densified amorphous SiO2, reaction Si-O + H2 → Si-H + H-O of one molecule with one Si-O bond, at the bond with the lowest transition state found | r²SCAN+rVV10 (remark: barely checked against measurements; the glass is a bond-switching model; probably about 0.2 eV too low, to judge by coupled cluster on molecules) | activation energy Ea from the lowest-energy pre-reaction state at the bond 1.68 eV
Ge(100)-(2×1), with one Cl on each dimer atom, etch step (*Ge)2(*GeCl)GeCl + HF(g) → (*Ge)2GeClF + *GeHCl (HF breaking the Ge-Ge dimer bond), 1.28 nm² cell | r²SCAN+rVV10 (remark: this method missed its lab check on barriers) | ΔE‡ relative to the adsorbed reactants 1.56 eV | overall activation barrier ΔE‡ (largest uphill difference between any state and a subsequent one) 1.56 eV